Simulation summary

Task: estimate the r2SCAN+SOC result for the Ag4Sc(110) surface (space group I4/m) (13.8 Å film).
Answer: DOS within ~0.2 eV of E_F 0.534 states/eV per atom

Q: What does MS1 give for the Ni2Si(100) surface (space group P4/nmm) (5.1 Å film)?
A: The DOS within ~0.2 eV of E_F is 0.403 states/eV per atom.

Task: estimate the r2SCAN+SOC result for Ti2RuAu (space group P4/mmm).
Answer: DOS within ~0.2 eV of E_F 0.910 states/eV per atom and mean carrier speed at the Fermi energy 3.229 10⁵ m/s

Task: estimate the LDA result for the (101) surface of AuAgIn4 (space group P4/mmm) (15.1 Å film).
Answer: DOS within ~0.2 eV of E_F 0.437 states/eV per atom